Calculated properties

| Formula | Space group | Theory | Result |
|---|---|---|---|
| AsBr2ClSr3 | P4/mmm, #123 | GGA-PBEsol | second-order elastic constant C13 8.39 GPa; second-order elastic constant C33 80.46 GPa; second-order elastic constant C44 13.66 GPa; polycrystalline Poisson's ratio ν (Hill average) 0.242; longitudinal wave velocity of the polycrystalline aggregate 3.993 km s⁻¹; aggregate shear-wave velocity VS 2.330 km s⁻¹ |
| VMnAl2 | P4/mmm | GGA-PBEsol | second-order elastic constant C13 127.9 GPa; second-order elastic constant C33 136.6 GPa; second-order elastic constant C44 135.0 GPa; largest on-site spin moment 2.288 μB; polycrystalline Poisson's ratio ν (Hill average) 0.292; longitudinal wave velocity of the polycrystalline aggregate 6.838 km s⁻¹ |